Formula, Symmetry, System, Method, Atomic volume [Å^3/atom]
In4BAs4Sb, R3m, -, HSE06, 26.8
CaPtPb₂O₆, Cmmm, -, PBEsol, 14.1
Ba₄RhAsBrCl, P2/m, -, r²SCAN+D3(BJ), 35.2
B2PAs, P-4m2, at 16 GPa, SOGGA11, 11.5
Rh2In3, P-3m1, at 4 GPa, HSE03, 18.6
NiCo₅, P2/m, -, r²SCAN+rVV10, 10.6
CuIrS2, P21/m, -, PBEsol, 17.9
AuCu₃In₂, Amm2, -, HSE06, 16.2
NaAg₃SnSe₄, P4̄3m, -, LDA, 27.6
chalcopyrite-type ZnSnSb₂, -, +3.6% biaxial strain in the (001) plane, PET-OMAD-S (machine-learned potential), 31.8
Y6CN2O3, C2/m, -, BLYP, 15.3
L12 Ni₃Al, -, +2% uniaxial strain along [001], EAM (force field), 11.1